DFT results

NiAgS4 (P2/c) was studied in LDA, where its D(E) averaged from about 0.4 eV below to about 0.4 eV above E_F equals 0.572 states/eV per atom.
A neutral vacant palladium site (Va_{Pd}) (site 4 of 5) in NbPd14Al (#123) (32-site supercell) was studied in HSE06, where its D(E) averaged from about 0.4 eV below to about 0.4 eV above E_F equals 0.551 states/eV per atom.
Within HSE06, Bi substituting for Zn in Ti2ZnN (P63/mmc) (1 in 8) is found to have a D(E) averaged from about 0.4 eV below to about 0.4 eV above E_F of 0.323 states/eV per atom.
The neutral scandium self-interstitial (Sc_{i}) in Sc3Pd2NiSn3 (#189) (27-site supercell) was studied in BEEF-vdW, where its D(E) averaged from about 0.4 eV below to about 0.4 eV above E_F equals 0.516 states/eV per atom.
Zn substituting for Sn in α-Sn (Fd-3m) (1 in 32) was studied in HISS (remark: doubtful), where its D(E) averaged from about 0.4 eV below to about 0.4 eV above E_F equals 0.214 states/eV per atom.
Pb substituting for Al (12-fold site) in HfFe4Al8 (I4/mmm) (1 in 32) was studied in BEEF-vdW, where its D(E) averaged from about 0.4 eV below to about 0.4 eV above E_F equals 0.517 states/eV per atom, its spin polarization near the Fermi level equals -22.01 %, its total spin magnetic moment of the cell equals 18.96 μB and its max. atomic spin moment m_s equals 1.368 μB.
Within r2SCAN, Hf6CuZn5 (#71) is found to have a D(E) averaged from about 0.4 eV below to about 0.4 eV above E_F of 0.623 states/eV per atom.
Within r2SCAN, a neutral Ca vacancy (next to 8 Ca and 6 Sr) in Sr3Ca4 (I4/mmm) (35-atom cell) is found to have a D(E) averaged from about 0.4 eV below to about 0.4 eV above E_F of 1.328 states/eV per atom.